Simulation summary

Mg3Au4Zn [P4/mmm] / PBEsol / elastic stiffness coefficient c33 117.1 GPa / elastic stiffness coefficient c44 59.64 GPa / Poisson's ratio from the Hill-averaged bulk and shear moduli 0.360 / polycrystalline longitudinal sound velocity 3.534 km/s / polycrystalline transverse sound velocity 1.652 km/s / Debye temperature (elastic) 216.4 K
PtSi2 [No. 58], point defect Al_{Si}, 1 in 16 / r2SCAN / substitution energy E_sub -0.01 eV
CoFe15 [No. 221], point defect V_{Fe}× (site 1 of 4), 32-atom cell / SOGGA / density of states N(E) averaged over approximately E_F ± 0.4 eV 0.957 states/eV per atom / spin polarization near E_F 24.72 % / net spin magnetic moment per cell 67.23 Bohr magnetons / largest on-site spin moment 2.323 Bohr magnetons
InSO3H [No. 2] / PBEsol / cell volume per atom 12.7 Å^3/atom